At the RPBE level, W₇Zn(001) in Cmme, no. 67 (remark: on (001), next to Zn) shows a dissociative adsorption barrier of gas-phase H₂ (RPBE) of 1.52 eV, a H₂ dissociation TS energy (RPBE) of 1.52 eV and a RPBE energy of H₂ fragments coadsorbed on neighboring sites of 0.58 eV. According to RPBE, K₆Bi₂O(100) in C2/m, no. 12 (remark: on (100), nearest to K and O) has a dissociative adsorption barrier of gas-phase H₂ (RPBE) of 0.13 eV and a H₂ dissociation TS energy (RPBE) of 0.13 eV.